DFT results

one-shot HSE06 on r2SCAN+rVV10 orbitals and geometries run on a free-standing (201) film of 8 cation layers cut from antipolar orthorhombic (Pbca) HfO2, indexed on a 10.0 × 5.2 × 5.0 Å cell, with 3 H2O taken up on each face per 74 Å² cell (remark: not checked against measurements) finished: energy relative to the bulk monoclinic (P21/c) phase and free H2O at 0 K = 198.5 meV per cation, energy of the crystal that it was cut from relative to the bulk monoclinic (P21/c) phase = 56.9 meV per cation
r2SCAN+rVV10//rev-vdW-DF2 run on SiH3 adsorbed on Si-terminated PtSi(011) (axes b < a < c) precovered with 5.1 F per nm², 1.58 nm² cell (remark: the same calculation in rev-vdW-DF2 missed its lab check on clean surfaces) finished: formation energy (against SiH4(g) and H2(g)) = -0.46 eV, change in adsorption energy from the clean surface (positive if weaker) = 0.59 eV